{"compound": "Al(CH3CH(CH2)CH3)(N(CH3)2) adsorbed on Al-terminated D023-ZrAl3(110)", "method": "rev-vdW-DF2", "shortest adsorbate-to-substrate Al–Zr bond distance [Å]": 2.84, "shortest aluminum-aluminum bond from adsorbate to surface [Å]": 2.85, "shortest adsorbate-to-substrate N–Al bond distance [Å]": 2.00, "r(Al–C) within the adsorbate [Å]": 2.00, "longest C-C bond length in the adsorbate [Å]": 1.54, "r(Al–N) within the adsorbate [Å]": 1.99}